| Compound | Symmetry | Functional | Spectral width of the indefinite-permittivity range [eV] | Mean interband ε″ (800–2500 nm) |
|---|---|---|---|---|
| SrCaNi$_4$Sn$_2$ | P$\bar{6}$m2 | r2SCAN | 0.51 | 8.6 |